Formula, System, Functional, Remark, r(Br···H) of the scissile bond in the transition structure [Å], Modulus of the imaginary harmonic frequency of the transition structure on a rigid slab [1/cm], Bader charge on the adsorbate in the transition state (net) [e], "ZPE correction to E_a,fwd [eV]"
HBr* dissociation to Br* + H* on Br-precovered (7.2 nm⁻²) Al-terminated Al3Ta(110), surface cell area 1.4 nm², rev-vdW-DF2, the layer has a lower arrangement that the search missed; the surface itself rearranges; may include a further rebuilding of the surface; the saddle is mainly another motion than the bond's breaking, 1.50, 166, -0.12, -0.03